First-principles data

bare monoclinic HfO2(001), surface Hf atom (bonded to 5 O, and to O of the adsorbate; 0.8 Å below the adsorbate-free surface's top heavy atom) beside intact adsorbed CO2, coverage 0.95 per nm²; HSE06 ΔSCF on r2SCAN+rVV10 geometries (remark: its lab check passed, but had no case like this; the surface is metastable, as it has a lower form; less sure for a transition metal in a compound); Hf 4f7/2 binding energy shift relative to the substrate peak 0.15 eV